DFT results

* BaSrBi₃ (Pnna): r²SCAN+rVV10 total magnetic moment per atom 0.00 μB per atom
* BaPdSi₃ (I4mm): r²SCAN total magnetic moment per atom 0.00 μB per atom
* RhTe₈ (R3̄): r²SCAN+rVV10 total magnetic moment per atom 0.00 μB per atom
* Au₃AlCl₆ (C2/m): r²SCAN+rVV10 total magnetic moment per atom 0.00 μB per atom
* V₂B₃ (Cmcm): r²SCAN total magnetic moment per atom 0.00 μB per atom
* LaAu₂Al₃ (P6/mmm): PBE total magnetic moment per atom 0.00 μB per atom
* K₂TeI₆ (P4/mnc): r²SCAN+rVV10 total magnetic moment per atom 0.00 μB per atom
* KHgPb (P6₃/mmc): r²SCAN total magnetic moment per atom 0.00 μB per atom
* BaPbHgF₆ (Imm2): r²SCAN total magnetic moment per atom 0.00 μB per atom
* VCr₆Al (P4/mmm): PBE total magnetic moment per atom 0.32 μB per atom
* UO2Cl (Cmcm): PBEsol (remark: the magnetic order is undecided) total magnetic moment per atom 0.00 μB per atom
* Sr3Bi2Te3 (Pmm2): r²SCAN total magnetic moment per atom 0.00 μB per atom
* LiNi₂RhO₆ (Cm): r²SCAN total magnetic moment per atom 0.00 μB per atom
* BeAl₂SeS₃ (Pnma): r²SCANh total magnetic moment per atom 0.00 μB per atom
* RbH₂PO₄ (I4̄2d): r²SCAN total magnetic moment per atom 0.00 μB per atom
* PtScN (P4/nmm): r²SCAN total magnetic moment per atom 0.00 μB per atom
* Li₄Mo₅O₁₀ (C2/m): r²SCAN+U total magnetic moment per atom 0.11 μB per atom
* U₃PN₄ (R3̄m): r²SCAN total magnetic moment per atom 0.38 μB per atom
* RuBi2 (Pnnm): r²SCAN+rVV10 total magnetic moment per atom 0.00 μB per atom
* La₂AgIn (Fm3̄m): r²SCAN (remark: the magnetic order is undecided) total magnetic moment per atom 0.09 μB per atom
* ZrNb2Ni2B4 (Immm): r²SCAN total magnetic moment per atom 0.00 μB per atom
* D024 TiPt3 (P63/mmc): r²SCAN total magnetic moment per atom 0.00 μB per atom
* Sc6NpO12 (R-3): r²SCAN (remark: the magnetic order is undecided) total magnetic moment per atom 0.05 μB per atom
* Zr6SnSb (Pm-3): r²SCAN total magnetic moment per atom 0.00 μB per atom